1. USb2 (P4/nmm): PBEsol (remark: not the ground state) polycrystalline transverse sound velocity 1.902 km s⁻¹, Debye temperature from elastic constants 214.7 K
2. MgZn<sub>3</sub>Hg<sub>2</sub>S<sub>6</sub> (P1): r²SCAN polycrystalline transverse sound velocity 2.188 km s⁻¹, Debye temperature from elastic constants 260.9 K
3. face-centered cubic palladium: PBEsol polycrystalline transverse sound velocity 2.100 km s⁻¹, Debye temperature from elastic constants 288.9 K [expt.: transverse speed of sound = 1932 m/s, or 1.932 km/s (polycrystal, 293 K), Debye temperature = 274 K (fcc)]
4. FrCrTe2 (R-3m), on the lattice of FrCrSe2: PBEsol polycrystalline transverse sound velocity 1.879 km s⁻¹, Debye temperature from elastic constants 212.3 K, mean Fermi velocity ⟨v<sub>F</sub>⟩ 2.840 10⁵ m/s
5. Li<sub>3</sub>NpSe<sub>4</sub> (Fmmm): PBEsol polycrystalline transverse sound velocity 1.941 km s⁻¹, Debye temperature from elastic constants 235.1 K
6. Pt<sub>4</sub>NiCd (P4/mmm): LDA polycrystalline transverse sound velocity 2.086 km s⁻¹, Debye temperature from elastic constants 287.1 K
7. ordered MnCo<sub>2</sub>Si<sub>0.5</sub>Ge<sub>0.5</sub> (P4/mmm): r²SCAN polycrystalline transverse sound velocity 3.764 km s⁻¹, Debye temperature from elastic constants 558.2 K
8. Ca<sub>2</sub>CdTe<sub>3</sub> (Immm): LDA polycrystalline transverse sound velocity 2.114 km s⁻¹, Debye temperature from elastic constants 229.3 K
9. Ra<sub>2</sub>SH<sub>2</sub> (I4/mmm): PBEsol polycrystalline transverse sound velocity 1.565 km s⁻¹, Debye temperature from elastic constants 180.7 K
10. Cu2Cr3NbS8 (R-3m): PBEsol polycrystalline transverse sound velocity 2.965 km s⁻¹, Debye temperature from elastic constants 387.9 K
11. CaCoPdGe2 (I-4m2): HSE06 polycrystalline transverse sound velocity 2.532 km s⁻¹, Debye temperature from elastic constants 319.5 K
12. CaAg<sub>2</sub>S<sub>2</sub> (P-3m1): PBEsol polycrystalline transverse sound velocity 2.376 km s⁻¹, Debye temperature from elastic constants 292.4 K